Computed values

According to OFR2, As substituting for Se in Nb2Pt3S8Se2 (P-3m1) (1 in 6) has a DOS near E_F (about ±0.4 eV) of 0.354 states/eV per atom.

According to DFT-PBEsol, a neutral Ni-on-Al antisite (site 3 of 9) in Pt5NiAl9 (P3m1) (45-atom cell) has a DOS near E_F (about ±0.4 eV) of 0.269 states/eV per atom.

At the MGGAC level, Zr3IrRhAuZn3 (P3) shows a DOS near E_F (about ±0.4 eV) of 0.594 states/eV per atom.

According to hybrid DFT (HSE06), a neutral Cu-on-Sb antisite (5-fold site) in BaPdCuSb2 (P4/nmm) (30-atom cell) has a DOS near E_F (about ±0.4 eV) of 0.328 states/eV per atom.

At the hybrid DFT (HSE06) level, a neutral titanium-on-hafnium antisite (site 2 of 2) in ordered Hf0.75Ti0.25N (P4/mmm) (calculated in a cell of 32 atoms) shows a DOS near E_F (about ±0.4 eV) of 0.323 states/eV per atom.

According to r2SCAN+SOC, arsenic on the silicon site in SrRhGeSi2 (I4mm) (1 out of 10) has a DOS near E_F (about ±0.4 eV) of 0.335 states/eV per atom.

At the optB88-vdW level, Hf substituting for La (site 2 of 2) in La6RuIr2Rh (R3) (1 in 18) shows a DOS near E_F (about ±0.4 eV) of 0.576 states/eV per atom.

According to DFT (r2SCAN), RuRh2Pt6 (C2/m) has a DOS near E_F (about ±0.4 eV) of 1.429 states/eV per atom.

According to SOGGA, a neutral barium vacancy defect in BaAuIn2Si (I4mm) (calculated in a cell of 25 atoms) has a DOS near E_F (about ±0.4 eV) of 0.401 states/eV per atom.

At the DFT (LDA) level, Li3Ca2Sc3 (Amm2) shows a DOS near E_F (about ±0.4 eV) of 1.376 states/eV per atom, a Voigt–Reuss–Hill shear modulus of 14.11 GPa, an E_Hill of 36.57 GPa, a maximum zone-centre vibrational frequency of the computational cell of 333.8 cm^-1, a Poisson's ratio (Hill) of 0.296 and a polycrystalline longitudinal elastic wave velocity v_l of 4.839 km/s.

At the N12 level, iron on the copper site in LaScCu4 (Cmmm) (1 out of 16) shows a DOS near E_F (about ±0.4 eV) of 0.849 states/eV per atom, a spin polarization near the Fermi level of -11.80 %, a net spin magnetisation per cell of 1.367 Bohr magnetons and a highest spin magnetic moment among all atomic sites of 1.820 Bohr magnetons.

According to r2SCAN+D3(BJ), a neutral Hf vacancy (next to 2 S and 4 Se) in Hf4SSe4Te3 (P1) (24-atom cell) (remark: doubtful: the cell, or its vacuum, may be too small for this result) has a DOS near E_F (about ±0.4 eV) of 0.346 states/eV per atom.